Computed values

[r²SCAN+rVV10] HgAg2O2 (P21/c, No. 14): magnetization M = 0.00 Bohr magnetons per atom
[DFT (r2SCAN)] ScThGe2 (Pmmn, No. 59): magnetization M = 0.00 Bohr magnetons per atom
[DFT (r2SCAN)] AlMo3Ge3Si2 (C2, No. 5): magnetization M = 0.00 Bohr magnetons per atom
[r²SCAN+U] NiMnO2F2 (P2/c): magnetization M = 0.00 Bohr magnetons per atom
[r²SCAN+rVV10] In3KSe3 (Pnnm, No. 58): magnetization M = 0.00 Bohr magnetons per atom
[DFT (r2SCAN)] Ti4Zn2O (C2/m): magnetization M = 0.00 Bohr magnetons per atom
[DFT (r2SCAN)] Al6Tl4K4Si6O24ClF (P23, No. 195): magnetization M = 0.00 Bohr magnetons per atom
[DFT (r2SCAN)] YNiSb (F-43m): magnetization M = 0.00 Bohr magnetons per atom
[DFT (r2SCAN)] AgInS2 (P41212): magnetization M = 0.00 Bohr magnetons per atom
[DFT (r2SCAN)] lithium titanium disulfide (P63/mmc, No. 194): magnetization M = 0.00 Bohr magnetons per atom
[DFT (PBEsol)] PdLaAs (P63/mmc, No. 194): magnetization M = 0.00 Bohr magnetons per atom
[DFT (PBEsol)] ZnCoLi2H6 (Fm-3m, No. 225): magnetization M = 0.00 Bohr magnetons per atom